Computed values

O_ads on Ru(0001) (O2 dose 4 L, dosing temperature 400 K) was studied in PET-MAD (a learned potential), where its adsorption energy E_ads of the final O adatoms equals -2.78 eV and its mean Ead of atomic oxygen equals -3.42 eV. Within BEEF-vdW (VASP), O_ads on Pt(111) (O2 dose 100 L, dosing temperature 300 K) is found to have an adsorption energy E_ads of the final O adatoms of -0.955 eV and a mean Ead of atomic oxygen of -0.95 eV.